First-principles data

Task: estimate the PBE+D3(BJ) result for H2CdO2 (P-3m1) (-2.4% biaxial strain in the (0001) plane, other dimensions held).
Answer: static k value 8.2